crystal & space group & system & functional & remark & result \\
\hline
Be3ZnTe4 & P3m1 & H interstitial & r2SCAN, against HSE06's band edges & - & position of the defect's donor level below E_CBM 2.15 eV; acceptor level above the VBM 0.46 eV; distance of the deepest charge transition level from the closer band edge 0.46 eV; defect formation energy of interstitial hydrogen in the +1 charge state for E_F at the top of the valence band 1.70 eV \\
Ga3Si4S3 & P3m1 & H interstitial & r2SCAN+rVV10, against HSE06's band edges & - & position of the defect's donor level below E_CBM 0.92 eV; acceptor level above the VBM 0.34 eV; distance of the deepest charge transition level from the closer band edge 0.34 eV; defect formation energy of interstitial hydrogen in the +1 charge state for E_F at the top of the valence band 1.46 eV \\
BiIrS & P213 & interstitial H & a hydrogen-like model (on r2SCAN's band mass) & a hydrogen-like estimate & position of the defect's donor level below E_CBM 0.01 eV; distance of the deepest charge transition level from the closer band edge 0.01 eV \\
Be2PoTe & Pmc2_1 & H interstitial & r2SCAN+rVV10, against HSE06's band edges & - & position of the defect's donor level below E_CBM 2.02 eV; acceptor level above the VBM 0.36 eV; distance of the deepest charge transition level from the closer band edge 0.36 eV; defect formation energy of interstitial hydrogen in the +1 charge state for E_F at the top of the valence band 1.76 eV \\
Al2GaP3 & Cmc2_1 & H interstitial & r2SCAN+rVV10, against HSE06's band edges & - & position of the defect's donor level below E_CBM 1.36 eV; acceptor level above the VBM 1.10 eV; distance of the deepest charge transition level from the closer band edge 1.10 eV; defect formation energy of interstitial hydrogen in the +1 charge state for E_F at the top of the valence band 1.10 eV \\
SiO2 & R-3c & Cu interstitial & r2SCAN, against HSE06's band edges & - & position of the defect's donor level below E_CBM 1.41 eV; acceptor level above the VBM 6.17 eV; distance of the deepest charge transition level from the closer band edge 1.41 eV \\
HfSr2GeO6 & I4/m & Cu interstitial & r2SCAN, against HSE06's band edges & - & position of the defect's donor level below E_CBM 1.72 eV; acceptor level above the VBM 4.67 eV; distance of the deepest charge transition level from the closer band edge 2.27 eV \\
Al2CuLiS4 & Pmn2_1 & Ni atom occupying a Cu lattice site & r2SCAN, against HSE06's band edges & - & position of the defect's donor level below E_CBM 2.42 eV; acceptor level above the VBM 2.67 eV; distance of the deepest charge transition level from the closer band edge 1.06 eV; acceptor-related emission peak energy 2.14 eV; classical capture barrier 3.98 eV \\
ordered In0.5Al0.5Sb & I-42d & H interstitial & r2SCAN, against HSE06's band edges & - & position of the defect's donor level below E_CBM 0.65 eV; acceptor level above the VBM 0.59 eV; distance of the deepest charge transition level from the closer band edge 0.59 eV; defect formation energy of interstitial hydrogen in the +1 charge state for E_F at the top of the valence band 1.35 eV \\
GaRbO2 & Pbca & N atom occupying an O lattice site & r2SCAN, against HSE06's band edges & - & position of the defect's donor level below E_CBM 3.63 eV; distance of the deepest charge transition level from the closer band edge 1.92 eV; acceptor level above the VBM 2.96 eV; classical capture barrier 1.23 eV \\
BiSr2BaBr3 & P4/mmm & H interstitial & r2SCAN, against HSE06's band edges & - & position of the defect's donor level below E_CBM 1.41 eV; acceptor level above the VBM 0.30 eV; distance of the deepest charge transition level from the closer band edge 0.30 eV; defect formation energy of interstitial hydrogen in the +1 charge state for E_F at the top of the valence band 1.30 eV \\
BeSiO3 & Ibam & Cl interstitial & r2SCAN, against HSE06's band edges & - & position of the defect's donor level below E_CBM 5.01 eV; acceptor level above the VBM 3.18 eV; distance of the deepest charge transition level from the closer band edge 3.18 eV \\
delafossite AlCuO2 & R-3m & H interstitial & r2SCAN, against HSE06's band edges & - & position of the defect's donor level below E_CBM 2.20 eV; acceptor level above the VBM 2.49 eV; distance of the deepest charge transition level from the closer band edge 1.28 eV; defect formation energy of interstitial hydrogen in the +1 charge state for E_F at the top of the valence band 0.42 eV \\
VUTlO6 & P2_1/c & Si atom occupying a vanadium lattice site & r2SCAN, against HSE06's band edges & - & position of the defect's donor level below E_CBM 2.24 eV; E_A − E_V of the dopant 1.57 eV; distance of the deepest charge transition level from the closer band edge 1.57 eV \\
TiGe2O6 & P-31m & interstitial F & r2SCAN, against HSE06's band edges & - & position of the defect's donor level below E_CBM 1.37 eV; acceptor level above the VBM 2.38 eV; distance of the deepest charge transition level from the closer band edge 1.37 eV \\
GeSi2C3 & Cmc2_1 & H interstitial & r2SCAN+rVV10, against HSE06's band edges & - & position of the defect's donor level below E_CBM 1.52 eV; acceptor level above the VBM 1.72 eV; distance of the deepest charge transition level from the closer band edge 1.52 eV; defect formation energy of interstitial hydrogen in the +1 charge state for E_F at the top of the valence band 1.45 eV \\
TaLiS2 & R3m & H interstitial & r2SCAN, against HSE06's band edges & - & position of the defect's donor level below E_CBM 0.10 eV; acceptor level above the VBM 1.10 eV; distance of the deepest charge transition level from the closer band edge 0.10 eV; defect formation energy of interstitial hydrogen in the +1 charge state for E_F at the top of the valence band 1.04 eV \\
Sc3KS5 & Pnma & Cl atom occupying a S lattice site & a hydrogen-like model (on r2SCAN+rVV10's band mass) & a hydrogen-like estimate & position of the defect's donor level below E_CBM 0.06 eV; distance of the deepest charge transition level from the closer band edge 0.06 eV \\
SiOS3 & P3_1 & N atom occupying an O lattice site & r2SCAN+rVV10, against HSE06's band edges & - & position of the defect's donor level below E_CBM 3.38 eV; acceptor level above the VBM 1.33 eV; distance of the deepest charge transition level from the closer band edge 1.33 eV; acceptor-related emission peak energy 2.08 eV; classical capture barrier 4.67 eV \\
GaAl3N4 & P63mc & interstitial Cu & r2SCAN, against HSE06's band edges & - & position of the defect's donor level below E_CBM 0.86 eV; distance of the deepest charge transition level from the closer band edge 0.86 eV \\
BeCu2SiTe4 & I-4 & H interstitial & r2SCAN+rVV10, against HSE06's band edges & - & position of the defect's donor level below E_CBM 1.00 eV; acceptor level above the VBM 0.35 eV; distance of the deepest charge transition level from the closer band edge 0.35 eV; defect formation energy of interstitial hydrogen in the +1 charge state for E_F at the top of the valence band 1.58 eV \\
B3 BeTe & - & H interstitial & r2SCAN, against HSE06's band edges & - & position of the defect's donor level below E_CBM 1.81 eV; acceptor level above the VBM 0.88 eV; distance of the deepest charge transition level from the closer band edge 0.88 eV; defect formation energy of interstitial hydrogen in the +1 charge state for E_F at the top of the valence band 1.53 eV \\
double perovskite TaAlSr2O6 & - & F interstitial & r2SCAN, against HSE06's band edges & - & position of the defect's donor level below E_CBM 3.01 eV; acceptor level above the VBM 2.19 eV; distance of the deepest charge transition level from the closer band edge 2.19 eV \\
ScSrBaO3Cl & P-42_1m & La atom occupying a Sr lattice site & r2SCAN, against HSE06's band edges & - & position of the defect's donor level below E_CBM 0.62 eV; distance of the deepest charge transition level from the closer band edge 0.62 eV \\
ordered Mg0.75Cd0.25Se & I-42m & As atom occupying a Se lattice site & r2SCAN+rVV10, against HSE06's band edges & - & position of the defect's donor level below E_CBM 2.40 eV; acceptor level above the VBM 1.34 eV; distance of the deepest charge transition level from the closer band edge 1.34 eV; acceptor-related emission peak energy 1.28 eV; classical capture barrier 0.89 eV \\
WSc6O12 & R-3 & Mg atom occupying a Sc lattice site & r2SCAN, against HSE06's band edges & - & position of the defect's donor level below E_CBM 3.69 eV; distance of the deepest charge transition level from the closer band edge 0.97 eV; acceptor level above the VBM 0.97 eV \\
SrLi2GeS4 & I-42m & Ga atom occupying a Ge lattice site & r2SCAN, against HSE06's band edges & - & position of the defect's donor level below E_CBM 2.74 eV; E_A − E_V of the dopant 0.65 eV; distance of the deepest charge transition level from the closer band edge 0.65 eV \\
2H-WSeS & P63mc & interstitial H & r2SCAN+rVV10, against HSE06's band edges & - & position of the defect's donor level below E_CBM 0.34 eV; acceptor level above the VBM 1.28 eV; distance of the deepest charge transition level from the closer band edge 0.34 eV; defect formation energy of interstitial hydrogen in the +1 charge state for E_F at the top of the valence band 1.24 eV \\
BaSiO3 & P212121 & N on O's site & r2SCAN, against HSE06's band edges & - & position of the defect's donor level below E_CBM 5.60 eV; acceptor level above the VBM 2.35 eV; depth of the deepest N level 2.35 eV \\
AlZn2LiS4 & Pmn2_1 & P atom occupying a S lattice site & r2SCAN, against HSE06's band edges & - & position of the defect's donor level below E_CBM 3.65 eV; E_A − E_V of the dopant 1.78 eV; distance of the deepest charge transition level from the closer band edge 1.78 eV \\
Ti2In2O7 & C2/m & Cl interstitial & r2SCAN, against HSE06's band edges & - & position of the defect's donor level below E_CBM 2.89 eV; distance of the deepest charge transition level from the closer band edge 1.97 eV; acceptor level above the VBM 1.97 eV \\
ordered Mg0.8Zn0.2O & C2/m & N atom occupying an O lattice site & r2SCAN, against HSE06's band edges & - & position of the defect's donor level below E_CBM 4.12 eV; depth of the deepest N level 2.11 eV; acceptor level above the VBM 2.11 eV \\